We ran DFT (r2SCAN) on Fe2SrGe2 (#12) and found that its volume is 18.7 Å³/atom.
When CdMgY2 (#225) (ISPIN = 1) is calculated with DFT (r2SCAN), the shear modulus μ is 28 GPa and the Young's modulus is 72 GPa.
When Rb2Si4O9 (#166) is calculated with DFT (r2SCAN), the volumetric mass density is 3.60 g/cm^3, the energy above the lowest-energy combination of other phases is 128 meV/atom and the cohesive energy per atom is 5.78 eV atom⁻¹. As measured, Rb2Si4O9 (amorphous) has a density of 2.862 g/cm³.
We ran r²SCAN+D4 on CdBiO2Br (#63) and found that its formation energy from the elements is -1.26 eV atom⁻¹.
We ran DFT (r2SCAN) on Cu2KTe2 (#194) and found that its magnetization M is 0.00 μB/atom.
When Zn3B2O6 (#5) is calculated with r²SCAN+U, the volumetric mass density is 4.56 g/cm^3.
We ran DD-r²SCANH with spin-orbit coupling on Cs2HfF6 (Fm-3m) and found that its calculated electronic band gap is 13.11 eV.
When VNbK2S4 (#51) is calculated with hybrid DFT (HSE06), the calculated electronic band gap is 1.08 eV.